| Formula | Space group | Case | Theory | Remark | Result |
|---|---|---|---|---|---|
| Na$_4$CoTeO$_6$ | P2/c, No. 13 | 300 K | r2SCAN+U | - | lattice thermal conductivity 3.5 W/(m K); isotopically pure lattice thermal conductivity 3.5 W/(m K); lattice thermal conductivity in 100 nm grains 2.5 W/(m K); lattice thermal diffusivity 1.2 mm²/s; isochoric heat capacity 2.86 MJ/(m³ K); heat capacity weighted anharmonic linewidth percent of frequency 2.8 |
| CdSiAsP | I2$_1$2$_1$2$_1$, No. 24 | 300 K | r2SCAN | - | lattice thermal conductivity (a) 9.2 W/(m K); lattice thermal conductivity (b) 8.8 W/(m K); lattice thermal conductivity (c) 8.4 W/(m K) |
| InAl4S7 | Pmn21 | at 600 K | r2SCAN | - | lattice thermal conductivity (a) 1.2 W/(m K); lattice thermal conductivity (b) 1.6 W/(m K); lattice thermal conductivity (c) 2.0 W/(m K) |
| Ag$_2$CdGeS$_4$ | Pna2$_1$, No. 33 | - | r2SCAN with spin–orbit coupling | The undoped crystal's own electrons and holes change the coefficient by 10 μV/K or more up to 10¹⁸ per cm³ at 900 K, and the second set's often at heavier doping and lower temperature too. Those values hang on the gap, and on giving electrons and holes the same relaxation time. r2SCAN usually makes a gap too narrow. HSE06 gives these bands a gap of 2.00 eV | undoped Seebeck coefficient (900 K) -629 μV/K |
| LaSi$_3$N$_5$ | P2$_1$2$_1$2$_1$, No. 19 | p-type conduction | r2SCAN with spin–orbit coupling | - | Seebeck coefficient at 300 K (doping 1e+18 per cm³) 641 μV/K; Seebeck coefficient at 300 K (doping 1e+19 per cm³) 444 μV/K; Seebeck coefficient at 300 K (doping 1e+20 per cm³) 260 μV/K; Seebeck coefficient at 300 K (doping 1e+21 per cm³) 120 μV/K |
| BaTa2O3(PO4)2 | R-3m | - | r2SCAN | - | energy above hull 0.0 meV/atom; cohesive energy 6.45 eV/atom; density 5.20 g/cm³; formation energy with spin-orbit coupling -2.946 eV/atom |
| Ba$_3$Cd$_2$Sb$_4$ | C2/m, No. 12 | p-type conduction | r2SCAN with spin–orbit coupling | The undoped crystal's own electrons and holes change the coefficient by 10 μV/K or more up to 10²⁰ per cm³ at 300 K, up to 10²⁰ at 600 K and up to 10²¹ at 900 K, and the second set's often at heavier doping and lower temperature too. Those values, of which some even have their sign reversed, hang on the overlap, and on giving electrons and holes the same relaxation time. r2SCAN can close a real gap. HSE06 gives these bands no gap | Seebeck coefficient at 900 K (doping 1e+18 per cm³) -14 μV/K; Seebeck coefficient at 900 K (doping 1e+19 per cm³) -13 μV/K; Seebeck coefficient at 900 K (doping 1e+20 per cm³) -1 μV/K; Seebeck coefficient at 900 K (doping 1e+21 per cm³) 34 μV/K |
| wurtzite-stannite Cu$_2$MnSiSe$_4$ | - | - | r2SCAN | - | rms displacement along one axis at 298 K (Cu) 0.134 Å; rms displacement along one axis at 298 K (Mn) 0.124 Å; rms displacement along one axis at 298 K (Si) 0.094 Å; rms displacement along one axis at 298 K (Se) 0.103 Å |